DFT results

CH3C(C)CHCC* → CH3C(C)CHC* + C* on O/Ru(0001) (O precoverage = 11.8 nm⁻²), surface cell area 1.02 nm²
functional: RPBE//rev-vdW-DF2
reaction barrier measured from the adsorbed reactant: 1.86 eV
reverse activation energy relative to the separately adsorbed products: 1.25 eV
ΔΔE_TS (covered − clean, each vs. gas phase): 3.30 eV

decomposition of surface-bound HCOOH to surface-bound HCOO and H on Mo(110) with 10.7 coadsorbed F atoms per nm², surface cell area 1.12 nm²
functional: optB88-vdW//rev-vdW-DF2
remark: the same calculation in rev-vdW-DF2 missed its lab check on clean surfaces' barriers; the layer rearranges into a higher form than its reference, and a lower one may exist; the layer has a lower arrangement that the search missed; the barrier may be too high, as the path starts above the reactants' lowest state
reaction barrier measured from the adsorbed reactant: 0.78 eV
reverse activation energy relative to the separately adsorbed products: 1.78 eV

elementary step RhCl(PF3)* → RhCl* + PF3* on Rh(111) at an I precoverage of 4.0 nm⁻², surface cell area 1.01 nm²
functional: r2SCAN+rVV10//rev-vdW-DF2
remark: the same calculation in rev-vdW-DF2 missed its lab check on clean surfaces' barriers; the barrier may be too high, as the path starts above the reactants' lowest state; the slab's lower magnetic state isn't used
reaction barrier measured from the adsorbed reactant: 0.99 eV
reverse activation energy relative to the separately adsorbed products: 1.32 eV
ΔΔE_TS (covered − clean, each vs. gas phase): 1.06 eV